Computed values

Compound & Symmetry & System & Theory & Remark & Result \\
\hline
Nb$_{3}$ZrO$_{8}$ & Cmmm & +3.6% biaxial strain in the (010) plane & PBE & doubtful: the average over energy may be far from the value at the Fermi level itself, and can even change the other way & density of electronic states g(E) within roughly 0.4 eV on either side of the Fermi level 0.816 states/eV per atom \\
CdFeF$_{4}$ & P4/mmm & - & LDA & doubtful & density of electronic states g(E) within roughly 0.4 eV on either side of the Fermi level 0.478 states/eV per atom \\
HfTaFe4 & P63mc & - & PBEsol & - & density of electronic states g(E) within roughly 0.4 eV on either side of the Fermi level 1.089 states/eV per atom; electron spin polarization in an energy window around E$_{F}$ -9.43 %; maximum local spin moment 1.646 Bohr magnetons \\
FePt$_{2}$Ni & Cmmm & - & PBE & - & density of electronic states g(E) within roughly 0.4 eV on either side of the Fermi level 1.123 states/eV per atom; maximum local spin moment 3.031 Bohr magnetons \\
Sn$_{7}$Si$_{5}$ & P3m1 & - & r2SCAN & - & density of electronic states g(E) within roughly 0.4 eV on either side of the Fermi level 0.108 states/eV per atom \\
TaZrSe$_{4}$ & P-3m1 & on the lattice of TaMoSe4 & PBE+D3(BJ) & - & density of electronic states g(E) within roughly 0.4 eV on either side of the Fermi level 0.612 states/eV per atom \\
WNb$_{3}$S$_{7}$Se & P3m1 & at 1.5 GPa & rev-vdW-DF2 & doubtful & density of electronic states g(E) within roughly 0.4 eV on either side of the Fermi level 0.532 states/eV per atom \\
CsFe$_{2}$SiAs & I4mm & spins ferromagnetic & PBE & - & density of electronic states g(E) within roughly 0.4 eV on either side of the Fermi level 0.778 states/eV per atom; electron spin polarization in an energy window around E$_{F}$ -62.97 %; maximum local spin moment 1.388 Bohr magnetons \\
Zr3Nb2O10 & C2/m & -0.8% uniaxial strain along [100] & PBEsol & doubtful: the average over energy may be far from the value at the Fermi level itself, and can even change the other way & density of electronic states g(E) within roughly 0.4 eV on either side of the Fermi level 0.484 states/eV per atom \\
Li$_{8}$VO$_{6}$ & R-3 & - & SCAN & doubtful & density of electronic states g(E) within roughly 0.4 eV on either side of the Fermi level 0.189 states/eV per atom; electron spin polarization in an energy window around E$_{F}$ 100 % \\
CrFe$_{4}$B$_{2}$Si & I4/mcm & at 10 GPa & PBE & - & density of electronic states g(E) within roughly 0.4 eV on either side of the Fermi level 0.928 states/eV per atom; electron spin polarization in an energy window around E$_{F}$ -15.89 %; maximum local spin moment 1.171 Bohr magnetons \\
VW$_{2}$MoSe$_{8}$ & P3m1 & - & PBE & - & density of electronic states g(E) within roughly 0.4 eV on either side of the Fermi level 0.159 states/eV per atom; electron spin polarization in an energy window around E$_{F}$ -25.77 %; maximum local spin moment 1.187 Bohr magnetons \\
Ru$_{4}$IrCu$_{3}$Al$_{6}$ & Amm2 & +0.5% biaxial strain in the (001) plane & r2SCAN & - & density of electronic states g(E) within roughly 0.4 eV on either side of the Fermi level 0.456 states/eV per atom; E$_{strained}$ − E$_{unstrained}$ 0.753 meV/atom; average of the two in-plane principal stresses (tension taken as positive) 1.873 GPa \\
In$_{3}$Ag$_{5}$O$_{4}$ & C2/m & at 12 GPa & optB88-vdW & - & density of electronic states g(E) within roughly 0.4 eV on either side of the Fermi level 0.318 states/eV per atom \\
TiMo4Cr3N8 & P3m1 & -1.5% biaxial strain in the (0001) plane & PBEsol & - & density of electronic states g(E) within roughly 0.4 eV on either side of the Fermi level 0.513 states/eV per atom; E$_{strained}$ − E$_{unstrained}$ 9.534 meV/atom; average of the two in-plane principal stresses (tension taken as positive) -11.30 GPa \\
MoNbAl4 & P2 & at 7.5 GPa & PBE & - & density of electronic states g(E) within roughly 0.4 eV on either side of the Fermi level 0.744 states/eV per atom \\
NbZr$_{3}$O$_{8}$ & Pmm2 & - & PBE & doubtful & density of electronic states g(E) within roughly 0.4 eV on either side of the Fermi level 0.303 states/eV per atom \\
GaAl$_{5}$N$_{4}$As$_{2}$ & P3m1 & +1.5% biaxial strain in the (0001) plane & r2SCAN & - & density of electronic states g(E) within roughly 0.4 eV on either side of the Fermi level 0.082 states/eV per atom \\
HfSi & P6$_{3}$/mmc & started as wurtzite & PBEsol & - & density of electronic states g(E) within roughly 0.4 eV on either side of the Fermi level 0.210 states/eV per atom \\
Ni2SnBi & P-6m2 & at 4 GPa & PBEsol & - & density of electronic states g(E) within roughly 0.4 eV on either side of the Fermi level 0.523 states/eV per atom \\
Hf$_{2}$ZrNbO$_{8}$ & Pmm2 & +1.5% biaxial strain in the (001) plane & PBE & doubtful & density of electronic states g(E) within roughly 0.4 eV on either side of the Fermi level 0.254 states/eV per atom \\
HfTi$_{6}$N$_{7}$ & I4/mmm & +2% biaxial strain in the (001) plane & PBEsol & - & density of electronic states g(E) within roughly 0.4 eV on either side of the Fermi level 0.420 states/eV per atom; E$_{strained}$ − E$_{unstrained}$ 15.54 meV/atom; average of the two in-plane principal stresses (tension taken as positive) 12.31 GPa \\
IrCoNi$_{6}$Si$_{8}$ & Pm & - & PBEsol & - & density of electronic states g(E) within roughly 0.4 eV on either side of the Fermi level 0.289 states/eV per atom \\
HfWCo$_{2}$Si$_{2}$ & Pmc2$_{1}$ & - & PBEsol & - & density of electronic states g(E) within roughly 0.4 eV on either side of the Fermi level 0.530 states/eV per atom \\